Computed values

We ran DFT-r2SCAN on the (100) surface plane of RbTlSe3 (P2_1/c) and found that its valence band maximum below the vacuum level is 5.05 eV. We ran DFT-r2SCAN on the (111) surface plane of Ag2InGaO4 (C2/m) and found that its valence band maximum below the vacuum level is 5.40 eV. We ran DFT-r2SCAN on the (001) surface of RbCaAs (P4/nmm) and found that its valence band maximum below the vacuum level is 2.33 eV. When the (130) surface plane of AgCdGaTe3 (C222_1) is calculated with r2SCAN+rVV10, the valence band maximum below the vacuum level is 5.33 eV. We ran DFT-r2SCAN on the (001) surface plane of AgAl3As2Se2 (P-4m2) and found that its valence band maximum below the vacuum level is 5.49 eV. When the (100) surface of sulvanite Cu3VS4 (P-43m) is calculated with DFT-r2SCAN, the valence band maximum below the vacuum level is 4.55 eV. We ran DFT-r2SCAN on the (010) surface of V2SiO5 (P-1) and found that its valence band maximum below the vacuum level is 4.84 eV. When the (110) surface plane of chalcopyrite-type BeSiP2 is calculated with DFT-r2SCAN, the valence band maximum below the vacuum level is 5.84 eV. We ran r2SCAN+rVV10 on the (102) surface plane of HgBeSe2 (I-42d) and found that its valence band maximum below the vacuum level is 5.94 eV. We ran r2SCAN+rVV10 on the (110) surface plane of AgCd2GaS4 (Pmn2_1) and found that its valence band maximum below the vacuum level is 6.06 eV. When the (021) surface of P4Se4 (P21/c) is calculated with r2SCAN+rVV10, the valence band maximum below the vacuum level is 5.40 eV. When the (0001) surface plane of Li4CaP2 (R-3m) is calculated with DFT-r2SCAN, the valence band maximum below the vacuum level is 3.22 eV.